When NiPbTeO₆ (#163) is calculated with r2SCAN+U, the Vzz(Pb) is 20.5 ×10²¹ V/m², the electric field gradient asymmetry η at the lead nucleus is 0.00, the Vzz(Ni) is -0.26 ×10²¹ V/m², the electric field gradient asymmetry η at the nickel nucleus is 0.00, the Ni quadrupolar coupling constant CQ (absolute value) is 1.02 MHz and the highest nuclear quadrupole resonance frequency of nickel is 0.510 MHz.
We ran r²SCAN on PdHfSi (#189) and found that its Vzz(Hf) is 0.51 ×10²¹ V/m², its electric field gradient asymmetry η at the hafnium nucleus is 0.89, its Hf quadrupolar coupling constant CQ (absolute value) is 41.6 MHz, its highest nuclear quadrupole resonance frequency of hafnium is 8.16 MHz, its Vzz(Pd) is -2.75 ×10²¹ V/m² and its electric field gradient asymmetry η at the palladium nucleus is 0.99.
When Cu5Au6Zn (Immm) is calculated with r²SCAN, the Vzz(Zn) is -0.62 ×10²¹ V/m², the electric field gradient asymmetry η at the zinc nucleus is 0.33, the Zn quadrupolar coupling constant CQ (absolute value) is 1.82 MHz and the highest nuclear quadrupole resonance frequency of zinc is 0.533 MHz.
We ran r²SCAN on InGa2 (P63/mmc) and found that its Vzz(In) is -5.50 ×10²¹ V/m², its electric field gradient asymmetry η at the indium nucleus is 0.00, its In quadrupolar coupling constant CQ (absolute value) is 103 MHz and its highest nuclear quadrupole resonance frequency of indium is 17.1 MHz.
We ran r²SCAN on SnInF₆ (#225) and found that its Vzz(In) is 0.00 ×10²¹ V/m², its Vzz(Sn) is 0.00 ×10²¹ V/m², its Vzz(F) is 15.6 ×10²¹ V/m² and its electric field gradient asymmetry η at the fluorine nucleus is 0.00.
When CaTi2N3 (Immm) is calculated with r²SCAN, the Vzz(Ca) is 1.28 ×10²¹ V/m², the electric field gradient asymmetry η at the calcium nucleus is 0.60, the Ca quadrupolar coupling constant CQ (absolute value) is 1.27 MHz, the highest nuclear quadrupole resonance frequency of calcium is 0.261 MHz, the Vzz(Ti) is 2.47 ×10²¹ V/m² and the electric field gradient asymmetry η at the titanium nucleus is 0.30.
When Ga₃FeLa₄O₁₂ (#2) is calculated with r2SCAN+U, the Vzz(Fe) is -0.61 ×10²¹ V/m² and the electric field gradient asymmetry η at the iron nucleus is 0.33.
We ran r²SCAN on L12 Pt₃Ni (#221) and found that its Vzz(Ni) is 0.00 ×10²¹ V/m².
When Al₆PtY₂Si₄ (#166) is calculated with r²SCAN, the Vzz(Y) is 0.31 ×10²¹ V/m² and the electric field gradient asymmetry η at the yttrium nucleus is 0.00.
When copper(II) tantalate (#44) is calculated with r2SCAN+U, the Vzz(Cu) is -21.5 ×10²¹ V/m², the electric field gradient asymmetry η at the copper nucleus is 0.01, the Cu quadrupolar coupling constant CQ (absolute value) is 114 MHz, the highest nuclear quadrupole resonance frequency of copper is 57.1 MHz, the Vzz(Ta) is 16.8 ×10²¹ V/m² and the electric field gradient asymmetry η at the tantalum nucleus is 0.23.
We ran r²SCAN on RbMgBO3 (P213) and found that its Vzz(Rb) is -1.80 ×10²¹ V/m², its electric field gradient asymmetry η at the rubidium nucleus is 0.00, its Rb quadrupolar coupling constant CQ (absolute value) is 5.80 MHz, its highest nuclear quadrupole resonance frequency of rubidium is 2.90 MHz, its Vzz(Mg) is -0.009 ×10²¹ V/m² and its electric field gradient asymmetry η at the magnesium nucleus is 0.00.
We ran r2SCAN+rVV10 on HfSrSb₂ (#166) and found that its Vzz(Sr) is -0.15 ×10²¹ V/m², its electric field gradient asymmetry η at the strontium nucleus is 0.00, its Sr quadrupolar coupling constant CQ (absolute value) is 1.12 MHz, its highest nuclear quadrupole resonance frequency of strontium is 0.186 MHz, its Vzz(Hf) is -5.89 ×10²¹ V/m² and its electric field gradient asymmetry η at the hafnium nucleus is 0.00.
When La2SnAs4 (P-4m2) is calculated with r2SCAN+rVV10, the Vzz(La) is 4.76 ×10²¹ V/m², the electric field gradient asymmetry η at the lanthanum nucleus is 0.02, the La quadrupolar coupling constant CQ (absolute value) is 23.7 MHz, the highest nuclear quadrupole resonance frequency of lanthanum is 5.09 MHz, the Vzz(Sn) is -3.52 ×10²¹ V/m² and the electric field gradient asymmetry η at the tin nucleus is 0.00.
When Al₂FeNb (#123) is calculated with r²SCAN, the Vzz(Al) is -0.74 ×10²¹ V/m², the electric field gradient asymmetry η at the aluminum nucleus is 0.00, the Al quadrupolar coupling constant CQ (absolute value) is 2.62 MHz and the highest nuclear quadrupole resonance frequency of aluminum is 0.787 MHz.
When Ga₄Zn₆Sr (#187) is calculated with r²SCAN, the Vzz(Sr) is -2.18 ×10²¹ V/m², the electric field gradient asymmetry η at the strontium nucleus is 0.00, the Sr quadrupolar coupling constant CQ (absolute value) is 16.1 MHz and the highest nuclear quadrupole resonance frequency of strontium is 2.68 MHz.
We ran r²SCAN on AuMgSrGe₂ (#119) and found that its Vzz(Sr) is 1.31 ×10²¹ V/m², its electric field gradient asymmetry η at the strontium nucleus is 0.00, its Sr quadrupolar coupling constant CQ (absolute value) is 9.66 MHz, its highest nuclear quadrupole resonance frequency of strontium is 1.61 MHz, its Vzz(Mg) is -0.87 ×10²¹ V/m² and its electric field gradient asymmetry η at the magnesium nucleus is 0.00.
We ran r²SCAN on Ag2CrO4 (Fddd) and found that its Vzz(O) is 3.77 ×10²¹ V/m², its electric field gradient asymmetry η at the oxygen nucleus is 0.73, its O quadrupolar coupling constant CQ (absolute value) is 2.33 MHz and its highest nuclear quadrupole resonance frequency of oxygen is 0.644 MHz.
When Ag₂Pd₄Fe (#166) is calculated with r²SCAN, the Vzz(Fe) is -0.76 ×10²¹ V/m², the electric field gradient asymmetry η at the iron nucleus is 0.00, the Vzz(Ag) is -1.53 ×10²¹ V/m² and the electric field gradient asymmetry η at the silver nucleus is 0.00.
When silver tetrathioarsenate (#218) is calculated with r²SCAN, the Vzz(Ag) is 13.7 ×10²¹ V/m², the electric field gradient asymmetry η at the silver nucleus is 0.00, the Vzz(As) is 0.00 ×10²¹ V/m², the Vzz(S) is 19.7 ×10²¹ V/m², the electric field gradient asymmetry η at the sulfur nucleus is 0.00 and the S quadrupolar coupling constant CQ (absolute value) is 33.1 MHz.
When BiAcLiH (#156) is calculated with r²SCAN, the Vzz(Li) is 0.02 ×10²¹ V/m², the electric field gradient asymmetry η at the lithium nucleus is 0.00, the Li quadrupolar coupling constant CQ (absolute value) is 0.020 MHz, the highest nuclear quadrupole resonance frequency of lithium is 0.010 MHz, the Vzz(Ac) is 7.10 ×10²¹ V/m² and the electric field gradient asymmetry η at the actinium nucleus is 0.00.
We ran r²SCAN on Rh₃SiB (#11) and found that its Vzz(Si) is 2.30 ×10²¹ V/m², its electric field gradient asymmetry η at the silicon nucleus is 0.54, its Vzz(B) is -1.18 ×10²¹ V/m², its electric field gradient asymmetry η at the boron nucleus is 0.80, its B quadrupolar coupling constant CQ (absolute value) is 1.16 MHz and its highest nuclear quadrupole resonance frequency of boron is 0.638 MHz.
We ran r2SCAN+U on VMgLa₂O₆ (#14) and found that its Vzz(La) is -9.51 ×10²¹ V/m², its electric field gradient asymmetry η at the lanthanum nucleus is 0.72, its La quadrupolar coupling constant CQ (absolute value) is 47.4 MHz, its highest nuclear quadrupole resonance frequency of lanthanum is 9.59 MHz, its Vzz(Mg) is 0.32 ×10²¹ V/m² and its electric field gradient asymmetry η at the magnesium nucleus is 0.58.
We ran r2SCAN+U on Cd6NiO8 (Fm-3m) and found that its Vzz(Cd) is 8.63 ×10²¹ V/m², its electric field gradient asymmetry η at the cadmium nucleus is 0.48 and its Vzz(Ni) is 0.00 ×10²¹ V/m².
When ZnSc₆P₂Se₃ (#12) is calculated with r²SCAN, the Vzz(Zn) is 3.62 ×10²¹ V/m², the electric field gradient asymmetry η at the zinc nucleus is 0.89, the Zn quadrupolar coupling constant CQ (absolute value) is 10.7 MHz, the highest nuclear quadrupole resonance frequency of zinc is 2.88 MHz, the Vzz(P) is 0.22 ×10²¹ V/m² and the electric field gradient asymmetry η at the phosphorus nucleus is 0.76.